Computed values

Compound	Space group	Functional	U-projected spin moment magnitude from a calculation with spin-orbit coupling [Bohr magnetons]	Np-projected spin moment magnitude from a calculation with spin-orbit coupling [Bohr magnetons]	net spin moment μ_S from a spin-orbit calculation [μB per formula unit]
Tl2UNpS6	P21/c	r2SCAN+rVV10	0.15	2.70	2.84